Simulation summary

Crystal & Symmetry & System & Theory & Remark & Result \\
\hline
monoclinic ZrO$_2$ & - & Sc–vacancy complex ($\mathrm{Sc_{Zr}}$–$\mathrm{V_{O}}$), charge +2, spin 1/2, on the O site with 3 Zr at a mean 2.09 Å, about C1 symmetry, nucleus: O with 2 Zr at 2.05 to 2.18 Å and 1 Sc at 2.11 Å, 2.51 Å from the atom with the most spin & hybrid DFT (HSE06) & - & ¹⁷O isotropic hyperfine coupling constant -24.0 MHz; ¹⁷O anisotropic hfi parameter (A∥ − a)/2 -19.8 MHz; oxygen-17 quadrupole coupling constant (QCC) 1.79 MHz; η 0.39; spin density integrated over the atom's Voronoi cell 0.116 electrons; integrated s spin density inside the atomic PAW sphere 0.004 electrons \\
amorphous Ga-Zn oxide (Ga:Zn = 5:1) & - & Ga atom (with a share of the trapped electrons; neighbours O at 1.90, 1.95 and 1.96 Å; nearest metal Ga at 2.57 Å; 1.74 Å from the defect) at an O vacancy holding one H (charge -1; as H on metal; the missing O was bonded to 3 Ga; nearest metals Ga at 1.6 Å, Ga at 1.7 Å, Ga at 2.2 Å, Ga at 3.2 Å and Ga at 3.3 Å) & DFT (r2SCAN) & a learned potential made the glass; metals trap two of the electrons & n$_s$(defect) − n$_s$(no defect) within the same atom's sphere 0.12 \\
trivalent germanium center back-bonded to three silicon atoms near the SiO$_2$/Si$_{0.75}$Ge$_{0.25}$(001) interface (relaxed Si$_{0.75}$Ge$_{0.25}$) & - & 0.5 Å into the Si0.75Ge0.25 from interface 2, total charge 0, reaction: Ge• + HF → Ge-F + H & LC-ωPBE + transition-state theory with a kT/h prefactor & one path at one site in one model; the released atom ends up bonded, not free; not checked against measurements & log10 of the forward rate constant (s⁻¹) from the ZPE-corrected barrier at 125 °C -3.8; log10 of the forward rate constant (s⁻¹) from the ZPE-corrected barrier at 400 °C 3.2 \\
β-Si$_3$N$_4$(0001) functionalized with NH$_2$ at 6.0/nm² and NH at 6.0/nm² & - & band of the antisymmetric N-H stretch of weakly hydrogen-bonded NH2 bonded to Hf and Si (the higher in wavenumber of 2 such; one mode per cell) at the reacting site after the step N-H* + N-Hf(NH2)3* → (N)2Hf(NH2)2* + NH3 (earlier: HfCl4 binds at N-H and loses Cl as HCl, then NH3 replaces the grafted group's Cl with NH2, releasing HCl (three times)), 1.5 nm² cell & rev-vdW-DF2 & such values missed their lab check in r2SCAN+rVV10; the product may have lower forms & ω$_{harm}$ 3441 cm-1 \\
4H-SiC(000$\bar{1}$) surface with every top-layer C capped by one H, after 12.2 H per nm² are exchanged for F & - & 0.98 nm² cell & RPBE//r²SCAN+rVV10 & a rebuilt layer, which a real surface needn't reach; on the hexagonally stacked one of this polytype's two terraces; r2SCAN+rVV10 missed its lab check on level shifts & shift of the vacuum level from the unmodified surface, relative to the potential deep in the slab 4.20 eV \\
transition state of the gas-phase protolysis MoHCp(CO)3 + HCOOH → MoH(HCOO)(CO)3 + CpH & - & singlet path & ωB97X-D3(BJ) & - & imaginary frequency magnitude 1360 cm-1; Hirshfeld charge of the first reactant fragment 0.13 e \\
uncovered (100) face of Si$_{0.5}$Ge$_{0.5}$, reconstructed into asymmetric dimers with primitive (2×2) periodicity & - & F atom (in F5W; bonded to W; F-W 1.86 Å) of reacted WF6 (split into F5W (on Ge and Si) and F (on Si)), coverage 0.82 per nm² & r²SCAN ΔSCF on r²SCAN+rVV10 geometries & not checked against measurements; one random arrangement of the alloy; other products may be lower; less sure, as electrons probably drifted into a level that the hole pulls down & F 1s core-electron binding energy shift (ΔCEBE) relative to F bound to W in an isolated WF$_6$ molecule -3.89 eV; electronic relaxation part of the fluorine 1s XPS shift, referenced to F attached to W in WF$_6$ vapour -2.61 eV \\
the reaction Ir(Me-amd)(CO)2* → Ir(CO)2* + Me-amd* on Ir(111) precovered with 15.5 Zn per nm² & - & 1.61 nm² cell, Me-amd: N,N'-dimethylacetamidinate & rev-vdW-DF2 & this method missed its lab check on clean surfaces' barriers; DFT didn't follow the whole path & E$_{TS}$ − E$_{IS}$, with the adsorbed reactant as initial state 0.40 eV; energy of the activated complex relative to the reactant in the gas phase -0.90 eV; change in transition-state energy from the clean surface, with both energies relative to the gas 2.18 eV \\
Ru at the Rh(111)/β-Si$_3$N$_4$(0001) coincidence interface & - & one solute atom per 1.56 nm², matched at 25:3 surface cells, rotated by 30°, Si3N4 strained by 2% and 2% & DFT (r2SCAN) & not checked against measurements; an idealized interface, with no sites tried inside the Si3N4; the host has moments that may be an artifact; the fracture surfaces are metastable; includes a transfer of charge that parted faces wouldn't have & free-surface segregation energy, solute on the Si$_3$N$_4$ fracture surface, referenced to a substitutional site in bulk rhodium (negative if bound) 1.38 eV \\
yttrium-doped wurtzite ZnO (4.17% of the cation sites) with 2.08% compensating cation vacancies & - & stress-free, one quasi-random Zn45Y2O48 cell & r²SCAN+rVV10 & this method missed its lab check & ε$_∞$ perpendicular to c 4.29; out-of-plane optical dielectric constant (parallel to c) 4.35 \\
cubic ordered Ga$_{0.75}$Al$_{0.25}$P & P$\bar{4}$3m & Ba at the Al position, an ordered alloy & hybrid DFT (HSE06) & not checked against measurements & emission FWHM at room temperature for electron capture in charge state 0 0.30 eV \\
otherwise H-covered Si(110) & - & band of the bend of SiH bonded to three Si (the lower in wavenumber of 2 such; 2 modes per cell) at the reacting site after the step Si2H6(g) → SiH3* + SiH3* (at two bonded surface atoms (bare Ge and bare Ge)), 1.3 nm² cell & r²SCAN+rVV10 & not checked against measurements; the product may have lower forms & infrared band strength per cell for out-of-plane polarisation 1.2 km/mol \\
cubic NiAl & Pm$\bar{3}$m & vacancy-mediated La diffusion, on Ni's site, paired with a vacancy of Ni & optB86b-vdW on r²SCAN geometries & the same calculation in r2SCAN missed its lab check; may not be converged with the cell's size & activation energy of diffusion at a fixed vacancy concentration 1.26 eV \\
(111)A-oriented GaAs with a clean 2×2 surface & - & reaction PH2C(CH3)3(g) → PHC(CH3)3* + H* (dissociative adsorption; PHC(CH3)3 goes to the Ga atom and H to the As atom) at two bonded surface atoms (bare Ga and bare As), 1.66 nm² cell & r²SCAN+rVV10 & this method missed its lab check on barriers & activation energy with respect to the adsorbed reactant 1.37 eV; relative energy of the transition state (zero = separated reactants) 0.43 eV; activation energy of the reverse reaction 0.86 eV \\
wurtzite GaN & P6$_3$mc & Fe–N complex ($\mathrm{Fe_{Ga}}$–$\mathrm{N_{i}}$), charge 0, spin 2, about Cs symmetry, nucleus: Ga with 4 N at 1.94 to 1.96 Å, 3.16 Å from the atom with the most spin, mean of 2 alike & PBEsol on HSE06 geometries & the isotropic part lacks core polarization & gallium-69 contact hyperfine constant 13.4 MHz; axial hyperfine coupling constant b of ⁶⁹Ga (with A∥ = a + 2b) 1.16 MHz \\
2D HfOBr$_2$ (monolayer, NbOI$_2$ prototype) & - & relaxed from a polar start & r²SCAN+rVV10 & it has no polar well; another form is lower than the polar one & cell length along the metal-oxygen chain axis 3.931 Å; lattice constant along the halogen-bridged axis 7.673 Å; dimerization of the metal atoms, long minus short metal–metal separation across the halogen bridges 0.000 Å \\
gaseous Ti(MeCp)H3 & - & name: trihydrido(methylcyclopentadienyl)titanium & ωB97M-V//ωB97X-D3(BJ) & not checked against measurements & IE_v 9.33 eV; ionization energy (adiabatic, cation rearranged) 7.59 eV; electron affinity at the fixed neutral geometry 0.73 eV; EA_ad 1.21 eV; vertical electron detachment energy of the anion 1.48 eV \\
amorphous Hf2Si2O5N2 & - & reaction Si-O + H2 → Si-H + H-O of one molecule with one Si-O bond, at one 1.63 Å bond picked for a low product, with the attacked Si bonded to 1 O and 3 N, and the leaving O to 1 Si and 2 Hf at angles of 123° and 126° to the bond & r²SCAN+rVV10 & a learned potential made the glass & ΔZPE of the pre-reaction complex (vs. free molecule + bare glass) 0.11 eV \\
sulfur segregated at the Ru(0001)∥O-terminated α-quartz SiO$_2$(0001) coincidence interface & - & most stable site, one solute atom per 0.82 nm², matched at 13:4 surface cells, rotated by 13.9°, SiO2 strained by -0.9% and -0.9% & DFT (r2SCAN) & an idealized interface, with no sites tried inside the SiO2 & nearest Ru neighbor distance of the S solute 2.33 Å; nearest O neighbor distance of the S solute 3.15 Å; net atomic charge of the S solute (Bader) -0.54 e; Voronoi cell volume of the S solute 15.6 Å³ \\
α-quartz SiO$_2$ & P3$_2$21 & Mg–P complex ($\mathrm{Mg_{Si}}$–$\mathrm{P_{Si}}$), net spin 1 μB at charge 0 and 0 μB at charge -1 & DD-r²SCAN & - & ε(0/1−) − E$_v$ 4.05 eV; E$_c$ − ε(0/1−) 6.53 eV \\
gaseous SiH3(nPr) & - & name: propylsilane & binary-encounter-Bethe (BEB) theory on G0W0 levels//ωB97X-D3(BJ) & not checked against measurements & peak position of the electron-impact ionization cross section 68 eV \\
CuAu-I ordered In$_{0.5}$Ga$_{0.5}$As & - & Be–Si complex ($\mathrm{Be_{Ga}}$–$\mathrm{Si_{In}}$), In and Ga in alternate (001) planes (the real alloy is mostly random), charge 0, C1 symmetry, local vibrational mode: the highest of 6 & RPBE at r²SCAN's lattice & - & harmonic wavenumber for a supercell of 64 lattice sites with single-k-point sampling 490 cm-1 \\
diffusion of the interstitial C along the coincidence interface of C54 TiSi2(001) with Ti-terminated TiN(111) & - & matched at 7:19 surface cells, rotated by 4.2°, TiN strained by -3.1% and -3.6%, with a the shortest axis and c the longest & DFT-PBEsol & the same calculation in r2SCAN missed its lab check; an idealized interface; not relaxed in its magnetic state; the interface was relaxed in a higher electronic state & E$_{seg}$ relative to the same defect in bulk TiSi$_2$ (negative = bound) -2.42 eV \\
monoclinic HfO$_2$ & - & Mg–S complex ($\mathrm{Mg_{Hf}}$–$\mathrm{S_{O}}$), charge -1, spin 1/2, on the O site with 3 Hf at a mean 2.08 Å, about C1 symmetry, nucleus: O with 4 Hf at 2.14 to 2.23 Å, 2.9 Å from the atom with the most spin & hybrid DFT (HSE06) & this charge is never the stable one & ¹⁷O isotropic hyperfine coupling constant -9.95 MHz; ¹⁷O anisotropic hfi parameter (A∥ − a)/2 -4.70 MHz; oxygen-17 quadrupole coupling constant (QCC) -0.61 MHz; η 0.37; spin density integrated over the atom's Voronoi cell 0.032 electrons; integrated s spin density inside the atomic PAW sphere 0.001 electrons \\